Q: What does MACE-MPA-0 (machine-learned potential) give for CuAl5 (R-3c, rhombohedral)?
A: The elastic constant C44 is 13.53 GPa.

Task: estimate the LDA result for Hf2Zr2Ti3N7 (R3m, rhombohedral).
Answer: average volume per atom 10 Å3/atom

Task: estimate the r²SCANh result for Ge4ScBi3Te10 (Pm, monoclinic) (+0.75% biaxial strain in the (001) plane) (remark: doubtful: the step to a band edge, which was taken from another method's bands, may not hold here).
Answer: calculated electronic band gap 1.1 eV

Q: What does PBEsol give for NaTa3O8 (Pmmn, orthorhombic) (-1.2% uniaxial strain along [010])?
A: The ΔE vs. the undeformed cell is 0.806 meV atom⁻¹ and the uniaxial tensile stress (negative in compression) is -1.401 GPa.

Q: What does PBE give for hexagonal potassium carbonate (+3% uniaxial strain along [0001]) (remark: without LO-TO splitting)?
A: The top zone-centre optical mode is 1369 cm-1.

Task: estimate the WC result for IrCuAl6 (P-6m2, hexagonal).
Answer: near-Fermi-level density of states (DOS, window half-width ≈ 0.2 eV) 0.331 states/eV per atom

Task: estimate the SevenNet-l3i5 (machine-learned potential) result for MnTa2Fe (P4/mmm, tetragonal).
Answer: GH 32.67 GPa, Young's modulus (Voigt–Reuss–Hill average) 93.43 GPa, elastic constant C11 276.6 GPa, elastic constant C12 188.0 GPa, elastic constant C13 194.8 GPa and elastic constant C33 287.4 GPa

Task: estimate the vdW-DF-cx result for SnCu (R-3m, rhombohedral).
Answer: calculated electronic band gap 0.0 eV

Q: What does PBEsol give for InBAsSb (R3m, rhombohedral) (at 1 GPa)?
A: The dilatation ΔV/V is -1.546 %.

Task: estimate the PBEsol result for W3GeSi5 (Fmm2, orthorhombic) (at 7.5 GPa).
Answer: average volume per atom 13 Å3/atom

Q: What does PBE give for TaRuCu2 (P4/mmm, tetragonal)?
A: The elastic constant C13 is 158.7 GPa, the elastic constant C33 is 236.9 GPa, the elastic constant C44 is 108.2 GPa, the intraband plasma frequency ωp (isotropic average) is 4.417 eV, the basal-plane Drude plasma energy ħω_p is 4.845 eV and the c-axis Drude plasma frequency is 3.403 eV.

Q: What does PBE give for niobium dioxide (NbO2) (Pbca, orthorhombic) (+2% biaxial strain in the (001) plane, other dimensions held)?
A: The calculated electronic band gap is 0.0 eV.
Experimentally, unstrained NbO2 (I41/a) has a band gap of 0.88 eV.